Calculated properties

Task: estimate the DD-r²SCANH result for C14H4S12 in P-1, #2 ((001) biaxial strain, ε = -3%).
Answer: calculated smallest direct gap 2.528 eV